Computed values

According to scalar-relativistic LDA, the He + Re system (two neutral atoms in free space) (lowest state found, referenced to the free atoms) (remark: not checked against measurements; lacks spin-orbit coupling, which matters here) has an interaction energy (0.6 Å apart) of 141.3 eV, an interaction energy (0.7 Å apart) of 82.67 eV, an interaction energy (0.8 Å apart) of 49.91 eV, an interaction energy (0.9 Å apart) of 30.59 eV, an interaction energy (1 Å apart) of 18.87 eV and an interaction energy (1.1 Å apart) of 11.73 eV.
At the LAK + Boltzmann transport with a constant mean free path level, Nb (Im-3m) (r2SCAN structure) (remark: the same calculation in r2SCAN missed its lab check) shows an ordinary weak-field Hall coefficient at 295 K (negative if electron-like) of 0.945 ×10⁻¹⁰ m³/C.
According to HSE06 on r2SCAN geometries (VASP), N on Si's site at the extrinsic stacking fault on (111) in Si (Fd-3m) (defect charge of +1) (remark: not checked against measurements) has a segregation energy (on the site nearest the fault plane, negative if bound) of 0.033 eV and a segregation energy (on the lowest site near the fault, negative if bound) of -0.001 eV.
According to DFT-r2SCAN, rs-Ga0.75Sc0.25N with 16.7 cation% Lu (fully relaxed Ga28Sc12Lu8N48 supercell, one special quasi-random structure) (remark: not checked against measurements) has a lattice constant a of 4.409 Å.